Crystal; Space group; Theory; DOS within ~0.4 eV of EF [states/eV per atom]
Ga1 La2 Pt1; #11; r2SCAN; 0.848